{"formula": "amorphous In3GaZn2O8 with an amorphous HfO2 overlayer", "case": "In atom (bonded to 4 O at 2.06 to 2.20 Å and 1 N at 2.20 Å; bonded to the added N; 3.1 Å into the amorphous In3GaZn2O8 from the interface) at N on O's site with added H (charge 0; 2.4 Å into the amorphous In3GaZn2O8 from the interface) in a stack", "xc": "PBEsol ΔSCF on HSE06 geometries", "remark": "atoms' shifts narrowly missed their lab check; one small model of the interface; a lower structure may be missing", "core-level In 3d binding-energy shift (relative to the same atom without the defect) [eV]": -0.14, "initial-state part of the In 3d shift (relative to the same atom without the defect) [eV]": -0.08, "final-state (screening) part of the In 3d shift (relative to the same atom without the defect) [eV]": -0.06}
{"formula": "RuCp2 adsorbed on a free sheet of graphene", "case": "coverage 0.77 per nm², intact", "xc": "r²SCAN+rVV10", "remark": "not checked against measurements", "adsorption energy (negative if bound) [eV]": -0.48}
{"formula": "hexagonal close-packed titanium", "case": "point defect Cu_Ti", "xc": "DFT (PBEsol)", "remark": "this method missed its lab check", "change in formation energy at a hydrostatic volume change of -1.5% [meV]": -70, "change in formation energy at a hydrostatic volume change of +1.5% [meV]": 67, "change in formation energy at -2% biaxial strain in the (001) plane [meV]": -124, "change in formation energy at +2% biaxial strain in the (001) plane [meV]": 92, "change in formation energy at -1% strain under uniaxial stress along [100] [meV]": -15, "change in formation energy at +1% strain under uniaxial stress along [100] [meV]": 18}
{"formula": "an isolated pair of neutral C and As atoms", "case": "lowest electronic state found, relative to the separate atoms", "xc": "scalar-relativistic PBE0", "remark": "not checked against measurements", "interaction energy (0.4 Å apart) [eV]": 813.6, "interaction energy (0.45 Å apart) [eV]": 577.8, "interaction energy (0.5 Å apart) [eV]": 418.8, "interaction energy (0.6 Å apart) [eV]": 233.9, "interaction energy (0.7 Å apart) [eV]": 139.6, "interaction energy (0.8 Å apart) [eV]": 86.11}